First-principles data

NaLu2NbO6 [#146] was studied in BLYP (remark: doubtful), where its hole effective mass (harmonic mean over directions) equals 3.123 m_0.

BaSrCa2Sn2 [#31] was studied in optB88-vdW (remark: doubtful: it includes the strain energy of another functional's geometry), where its formation energy equals -0.8 eV per atom.

Within DFT (r2SCAN), Y6C2NO3 [#12] (under 2 GPa) is found to have a distance from oxygen to the furthest atom in its first coordination sphere of 2.481 Å and a relative change in volume ΔV/V_0 of -1.302 %.

Within PET-OMat-S (machine-learned potential), NbGe2 [I4/mmm] is found to have a formation energy of -0.3 eV per atom. Experimentally, NbGe2 (hexagonal, P6222) has a formation enthalpy of -0.301 eV/atom (298 K, derived from disproportionation temperature and thermodynamic data).